DFT results

Compound & Space group & Theory & Crystallographic density Dx [g cm⁻³] & Energy relative to competing phases [meV/atom] & Crystal binding energy relative to isolated atoms [eV/atom] \\
\hline
sodium copper oxide NaCuO2 & #63 & r²SCAN & 4.30 & 18 & 3.80 \\